First-principles data

[LAK on r2SCAN geometries] reduced-density amorphous InGaZnO4 (ρ = 5.24 g cm⁻³), O atom (neighbours Ga at 1.89 Å (which has 3 O), Zn at 1.97 Å (4 O), In at 2.04 Å (5 O); 3.16 Å from the defect) at an O vacancy (charge +1; the missing O was bonded to 2 Ga and 1 Zn; nearest metals Zn at 1.8 Å, Ga at 1.8 Å, Ga at 2.8 Å, Ga at 3.7 Å and In at 3.9 Å) (remark: a learned potential made the glass; this form is never the stable one in HSE06): atomic s spin population ρs in the PAW sphere = 0.005 electrons, on-site p spin magnetisation within the PAW radius = 0.059 electrons